{"compound": "amorphous InGaZnO4 quenched at 3 K/ps", "system": "O atom (bonded to 2 In, 1 Ga and 1 Zn; 3.03 Å from the defect) at interstitial H (charge +1; as a hydroxyl; nearest metals Zn at 2.3 Å, Zn at 2.4 Å, Zn at 2.5 Å, Ga at 2.6 Å and In at 2.9 Å)", "method": "r2SCAN meta-GGA", "remark": "not checked against measurements; a learned potential made the glass; includes a lasting rearrangement of the glass; without the cell's charged background, about 0.2 eV higher per unit of positive charge; with the core hole its sign may differ", "initial-state O 1s core-level binding energy shift relative to the O average in the defect-free film [eV]": 0.26, "ΔEB(O 1s, initial state) with respect to the same site in the defect-free cell [eV]": -0.16}